Computed values

## Mn₄N₅Sc in Immm, (105) face
GGA-PBEsol results
surface energy γ: 1.03 J m-2

## B₂MoOs in Imm2, (110) face
GGA-PBEsol results
surface energy γ: 2.96 J m-2